DFT results

Calculations on Re1 Te2 (space group P-6m2) (on the lattice of WTe2) with HSE06 hybrid DFT yield a calculated band gap of 0.00 eV.
With GW (G0W0@r2SCAN), we obtain for Br2 Cl4 K2 Mn1 (space group I4/mmm) (-1.2% uniaxial strain along [001]) a calculated band gap of 2.67 eV.
With r2SCAN meta-GGA, we obtain for NiPt (space group Amm2) a calculated band gap of 0.00 eV. When Pt0.5Ni0.5 (alloy, disordered fcc, Fm-3m) is measured, the band gap is 0 eV (a metal, no gap).
With GGA-PBEsol, we obtain for Ca5 Ni2 S12 Sr3 (space group R32) (-0.8% biaxial strain in the (11-20) plane) a calculated band gap of 0.28 eV.
With r2SCAN+rVV10, we obtain for MnC18N5H16O4 (space group P-1) (+1.5% uniaxial strain along [001]) a calculated band gap of 1.34 eV.
With r2SCAN meta-GGA, we obtain for Ti2Mo8AlNi (space group P-1) (at 9 GPa) a calculated band gap of 0.00 eV.
Calculations on zircon-type GdVO4 (-2.4% uniaxial strain along [001]) with HSEsol yield a calculated band gap of 4.43 eV.
Calculations on As2 Mg2 O8 Sr1 (space group R-3) with B1WC yield a calculated band gap of 5.26 eV.
With PBE0, we obtain for H8 N2 Pb4 S2 (space group C2/c) (on the lattice of Sn4H8N2S2) a calculated band gap of 2.97 eV.
With r2SCAN meta-GGA, we obtain for Nb1 O12 Rb4 Ta3 (space group Im-3m) (on the lattice of K4Ta3NbO12) a calculated band gap of 2.36 eV.
Calculations on BaRu2SnO6 (space group P4/mmm) with HSE06 hybrid DFT yield a calculated band gap of 0.00 eV.
Calculations on Cu1 Lu1 O2 (space group R-3m) with HSE06 hybrid DFT yield a calculated band gap of 3.91 eV.
Calculations on Li2MoS4 (space group I-42m) with HSE06 hybrid DFT yield a calculated band gap of 2.14 eV.
Calculations on Cs2SiF6 (space group Fm-3m) (+1% biaxial strain in the (111) plane) with sX-LDA yield a calculated band gap of 9.25 eV.
With HSE06 hybrid DFT, we obtain for Ru7Ni (space group Fm-3m) a calculated band gap of 0.00 eV.
Calculations on GeP4S7 (space group P-3m1) with HSEsol yield a calculated band gap of 0.53 eV.
Calculations on Ag5 S4 Sb1 (space group C2/m) (-1% uniaxial strain along [100]) with SOGGA yield a calculated band gap of 0.00 eV. Measurements on unstrained Ag5 S4 Sb1 (stephanite, Cmc21) find a band gap of 1.6 eV.
Calculations on Fe6CGe2 (space group P-62m) with HSE06 hybrid DFT (remark: doubtful: the cell isn't fully relaxed) yield a calculated band gap of 0.00 eV.
Calculations on Al1 As3 Ga2 (space group I-4m2) (+2.4% biaxial strain in the (001) plane) with HSE06@PBE yield a calculated band gap of 1.23 eV.
With HSE06 hybrid DFT, we obtain for BaRh3Zn2 (space group P6/mmm) (-3.6% biaxial strain in the (0001) plane, other dimensions held) a calculated band gap of 0.00 eV.
Calculations on F4 Ge1 (space group I-43m) (at 2 GPa) with DFT-LDA yield a calculated band gap of 5.24 eV.
With rev-vdW-DF2, we obtain for Ge1 Sb2 Se6 Si1 (space group R3) a calculated band gap of 0.20 eV.
Calculations on MgMnSi (space group P4/nmm) (+2.4% uniaxial strain along [001], other dimensions held) with HSE06 hybrid DFT yield a calculated band gap of 0.00 eV.
Calculations on F4 Sn1 (space group C2/c) with optB86b-vdW yield a calculated band gap of 2.73 eV.